HSEsol run on SrRhGa3 in I4mm, (100) surface, 6.5 Å film finished: E_vac − EF = 3.6 eV
WC run on BaAuO2 in P63/mmc, (11-20) surface, 4.2 Å film finished: E_vac − EF = 4.6 eV
r2SCAN+D3(BJ) run on Na(111) in #229, 14.5-Å-thick slab (remark: doubtful: the k-mesh, or the interpolation on it, may be too coarse) finished: E_vac − EF = 2.6 eV [observed: Na (Im-3m): work function = 2.75 eV (very pure sample)]
BLYP run on AlSr6Sb2(10-10) in #189, 14.9-Å-thick slab finished: E_vac − EF = 0.8 eV
r2SCAN+SOC run on GaAu2Mg(10-10) in #194, 3.8-Å-thick slab finished: E_vac − EF = 4.3 eV
PBEsol+SOC run on AgCo2(10-10) in #164, 6.8-Å-thick slab finished: E_vac − EF = 4.8 eV
r2SCAN+SOC run on AgCa2(100) in #139, 5.5-Å-thick slab finished: E_vac − EF = 3.2 eV
r2SCAN+rVV10 run on CaMgGa2Al in I-4m2, (100) surface, 8.5 Å film finished: E_vac − EF = 3.9 eV
r2SCAN+D3(BJ) run on AuPdV(100) in #107, 11.0-Å-thick slab finished: E_vac − EF = 4.5 eV
PBEsol run on Mo2W3V3(100) in #71, 6.1-Å-thick slab finished: E_vac − EF = 4.1 eV
LDA run on PtSbAs(001) in #14, 12.5-Å-thick slab finished: E_vac − EF = 5.0 eV
r2SCAN run on Pt3Ti, thin film exposing the (100) face, roughly 8 angstroms thick finished: E_vac − EF = 4.9 eV
r2SCAN+rVV10 run on W8V(100) in #139, 18.8-Å-thick slab finished: E_vac − EF = 4.3 eV
HSE06 run on Al3Ni5(100) in #55, 12.4-Å-thick slab finished: E_vac − EF = 4.4 eV
vdW-DF2 run on ordered NiGa0.8Al0.2(110) in #123, 8.2-Å-thick slab finished: E_vac − EF = 5.0 eV
LDA run on AgS2 in Fmmm, sheet, 3 layers finished: E_vac − EF = 5.5 eV
r2SCAN+rVV10 run on NiPt3Ta(001) in #15, 8.9-Å-thick slab finished: E_vac − EF = 5.2 eV
HSE06 run on Mo7V5(100) in #12, 12.9-Å-thick slab finished: E_vac − EF = 4.7 eV
HSE06 run on PdMnP(100) in #129, 3.6-Å-thick slab (remark: doubtful) finished: E_vac − EF = 4.1 eV
r2SCAN run on AlGaBa(11-20) in #187, 13.3-Å-thick slab finished: E_vac − EF = 3.2 eV
PBEsol run on ordered W0.5Mo0.5C(100) in #44, 5.8-Å-thick slab finished: E_vac − EF = 4.5 eV
PBEsol run on Sn4CuPd2(0001) in #166, 9.0-Å-thick slab finished: E_vac − EF = 4.1 eV
r2SCAN run on Ga3Zn6Sr2, thin film exposing the (10-10) face, thickness t ≈ 13 Å (ordered-cell indices), Al substitution at the outermost Ga sites finished: E_vac − EF = 3.4 eV
HSE03 run on SnGa6(100) in #125, 8.6-Å-thick slab finished: E_vac − EF = 4.1 eV